Simulation summary

type-A CoSi2/Si interface with Ir first, 1/3 ML Al in plane 0 and a doping concentration of 3 × 10²⁰ cm⁻³ by PBE -> work of separation W_sep 2.53 J/m², Fermi-level penetration into the slab's own bands 0.011 eV, log10 of the p-type specific contact resistance -8.38 Ω cm²